Computed values

vitreous Ta2O5, reaction Ta-O + HCl → Ta-Cl + H-O of one molecule with one Ta-O bond, representative scissile bond of 1.93 Å, attacked Ta center 5-fold coordinated by O, departing O 2-fold by Ta with a bond angle of 135°; PBE0-D3(BJ) on r2SCAN+rVV10 geometries (remark: a learned potential made the glass); computed zone-centre energy gap of the cell prior to the molecule's arrival: 5.48 eV
reaction of Si(OH)F2-OH with the HF2⁻ ion in water that breaks the Si-O bond, 3 added explicit waters, c(etchant) = 1 mol/L, along the associative path; r2SCAN-D4/SMD//B3LYP-D4 (remark: this method missed its lab check); Δ‡G at 25 °C (greatest increase from the reactants or any preceding local minimum): 26.8 kJ/mol; lg(k/s⁻¹) per bond from Eyring theory at 25 °C and c(etchant) = 1 mol/L: 8.1
gas-phase ion-pair formation e⁻ + SiBr(NMe2)2 → SiBr(NMe2)⁻ + NMe2⁺ (rearranged) + e⁻; ωB97M-V//ωB97X-D3(BJ) (remark: not checked against measurements); thermochemical onset at 0 K: 7.25 eV
self-trapped holes (a peroxide at charge +2) in amorphous Ga-Zn oxide (Ga:Zn = 1:2), within a few angstroms of a valence-band-edge oxygen atom, originally with zinc neighbors at 1.94, 1.95, 1.99 and 2.04 Å; DFT (r2SCAN) (remark: a learned potential made the glass; not checked against measurements, and a related check on crystals missed; a single hole may be bound too weakly; one site in one model; the holes would rather be in the valence band); (2+/+) CTL below the CBM: 2.35 eV; (+/0) CTL below the CBM: 1.76 eV; (2+/+) CTL above the VBM: -0.79 eV; (+/0) CTL above the VBM: -0.20 eV
anatase (titania), Cr on the Ti site, charge 0, spin 1, about C2v symmetry, nucleus: Ti with 6 O at 1.86 to 2.04 Å, 3.02 Å from the atom with the most spin, mean of 2 alike; DD-PBE0 on HSE06 geometries (remark: not checked against measurements); nuclear quadrupole coupling constant CQ of ⁴⁷Ti: 10.2 MHz
isolated Al adatom on W(110) under 1.5% biaxial tensile strain; r2SCAN+rVV10 (remark: not checked against measurements); surface migration energy by the hopping mechanism, easiest direction: 0.610 eV
(0001) face of beta-Si3N4 carrying 6.0 NH2 sites and 6.0 NH sites per nm², band of the symmetric N-H stretch of hydrogen-bonded NH2 bonded to Si (mixed with the N-H stretch of weakly hydrogen-bonded NH bonded to two Si; one mode per cell) at the reacting site after the step N-H* + N-Hf(NH2)3* → (N)2Hf(NH2)2* + NH3 (earlier: HfCl4 binds at N-H and loses Cl as HCl, then NH3 replaces the grafted group's Cl with NH2, releasing HCl (three times)), lateral cell size 1.5 nm²; r2SCAN+rVV10 (remark: such values missed their lab check in r2SCAN+rVV10; the product may have lower forms); harm. freq.: 3426 1/cm
near-interface V_W in a-Al2O3/1L WSe2, 3.2 Å into the 2D WSe2 monolayer from interface 2, 6 Se nearest neighbours; HSE06+D3(BJ) (remark: one site in one model; one charge is only metastable; this method missed its lab check); Et − EV (+1/0, ML WSe2): -0.12 eV; (+1/0) transition level below the conduction band minimum of monolayer WSe2: 1.87 eV; thermodynamic transition level ε(+1/0) relative to the valence band maximum of amorphous Al2O3: 2.07 eV; EC − Et (+1/0, a-Al2O3): 3.37 eV
CO adsorbed on clean zinc-blende ZnS(110), coverage 0.82 × 10¹⁴ cm⁻², molecular state; r2SCAN+rVV10 (remark: this method missed its lab check); adsorption energy, negative when adsorption is favourable: -0.50 eV
amorphous-phase Ga2O3, Ga atom (neighbours O at 1.85, 1.89, 1.90, 1.91 and 2.12 Å; nearest metal Ga at 2.85 Å; 4.37 Å from the defect) at an O vacancy holding one H (charge 0; as H on metal; the missing O was bonded to 3 Ga; nearest metals Ga at 1.5 Å, Ga at 1.7 Å, Ga at 2.7 Å, Ga at 2.8 Å and Ga at 3.4 Å); DFT (r2SCAN) (remark: not checked against measurements; a learned potential made the glass; this method's Ga and In couplings were 30 to 70% too small in two measured radicals; the isotropic part lacks core polarization; this form is never the stable one in HSE06); ⁶⁹Ga isotropic HFC constant: 67.2 MHz; principal value of A(⁶⁹Ga) with the smallest magnitude: 64.5 MHz; ⁶⁹Ga hyperfine principal value (intermediate in magnitude): 64.8 MHz; ⁶⁹Ga HFC tensor principal value of greatest magnitude: 72.4 MHz
amorphous In2O3, one H2 molecule, at one cell's lowest site, centred 2.63 Å from the nearest atom of the undisturbed glass, closest contact H to O 2.37 Å; rev-vdW-DF2 on r2SCAN+rVV10 geometries (remark: not checked against measurements; a learned potential made the glass; for the intact gas, which may also react with the glass); E_sol (vs. free gas, < 0 if bound): -0.02 eV
gaseous nBuOH, name: 1-butanol; G0W0@ωB97X-D3(BJ)//ωB97X-D3(BJ); vertical ionization energy from occupied level 7 (counted from the HOMO, degenerate levels as one): 13.8 eV; vertical ionization energy from occupied level 8 (counted from the HOMO, degenerate levels as one): 15.0 eV; vertical ionization energy from occupied level 9 (counted from the HOMO, degenerate levels as one): 15.4 eV; vertical ionization energy from occupied level 10 (counted from the HOMO, degenerate levels as one): 16.0 eV; vertical ionization energy from occupied level 11 (counted from the HOMO, degenerate levels as one): 17.8 eV; vertical ionization energy from occupied level 12 (counted from the HOMO, degenerate levels as one): 19.3 eV
atomic N adsorbate/Pt(111) system; RPBE//rev-vdW-DF2 (remark: the same calculation in rev-vdW-DF2 missed its lab check); E_f (vs. NH3(g), H2(g)): 1.45 eV
protolysis AlH(CH3)2 + (CH3)2NNH2 → AlH(CH3N(CH3)NH)(CH3) + CH4 (gas phase); ωB97X-D3(BJ); new Al–N bond length in the first product: 1.84 angstrom; Mayer bond order of the new Al-N bond in the first product: 1.37; q_Al (Hirshfeld, product 1): 0.45 e; new H–C bond length in the second product: 1.10 angstrom; Mayer bond index for the H-C bond formed in the second product: 1.00
vitreous SnO2, one Kr atom, energetically preferred site in one glass model, centered 2 Å from the nearest atom of the unperturbed network, closest approach Kr–O at 2.74 Å; rev-vdW-DF2 on r2SCAN+rVV10 geometries (remark: not checked against measurements; a learned potential made the glass; bonds of the glass change); E_sol (vs. free gas, < 0 if bound): 2.59 eV
Cu substituting for Si at the coincidence interface of B20 CoSi(001) with Ti-terminated TiN(111), one solute atom per 1.15 nm², matched at 6:15 surface cells, rotated by 0°, TiN strained by 1.5% and -2.4%; RPBE (remark: the same calculation in r2SCAN missed its lab check; an idealized interface, with no sites tried inside the TiN; the interface was relaxed in a higher electronic state; the conductor would break within itself first); change in ideal work of separation per segregant atom, Rice-Wang thermodynamic model, segregant on the CoSi fracture surface (negative if embrittling): 0.53 eV